Computed values

## Hf4ZrCo5 (P4/mmm, no. 123), (110) surface plane, 6.6 Å thick film
HSE results
DOS spin polarization near E_F: -11.15 %
highest spin moment of any atom: 1.644 μ_B

## EuRh2Ge2 (I4/mmm, no. 139), (100) surface plane, 4.1 Å thick film
HSE results
DOS spin polarization near E_F: 3.12 %
highest spin moment of any atom: 6.952 μ_B

## VMo2TaS8 (P3m1), neutral S vacancy (site 6 of 8), 36-atom cell
r2SCAN+D3(BJ) results
remark: doubtful
DOS spin polarization near E_F: -29.44 %
net μ_spin per cell: 5.067 μ_B

## Y2CoAg (P4/mmm, no. 123), (110) surface plane, 9.5 Å thick film
r²SCAN results
DOS spin polarization near E_F: 1.27 %
highest spin moment of any atom: 1.378 μ_B

## Ca2Mn3NiAs4 (P-4m2)
r²SCAN results
DOS spin polarization near E_F: -17.61 %
highest spin moment of any atom: 4.080 μ_B

## iron (I4/mmm, no. 139), substitutional In, 1 out of 36
GGA-PBEsol results
remark: doubtful
DOS spin polarization near E_F: -1.14 %

## Ni2AuZn, (100) film, about 8 Å thick (on the ordered crystal's own axes), with Cu for the outermost Au
HSE12s results
DOS spin polarization near E_F: -5.17 %
highest spin moment of any atom: 1.038 μ_B

## NiI3 (R-3, no. 148), two-dimensional crystal, number of layers: 1
HSE06+D3(BJ) results
DOS spin polarization near E_F: 94.39 %
highest spin moment of any atom: 1.345 μ_B